DFT results

Calculations on SrRhAuGa2 in P4/nmm with PET-MAD-S 1.6 (machine-learned potential) yield a lowest optical phonon at the zone centre (negative if imaginary) of 51.09 cm⁻¹.

Calculations on a neutral W vacancy (site 2 of 3) in W3Si5C8 in Cm (32-atom cell) with HSE06 (remark: doubtful: the average over energy may be far from the value at the Fermi level itself, and can even change the other way) yield a density of states within about 0.4 eV of the Fermi level of 0.090 states/eV per atom.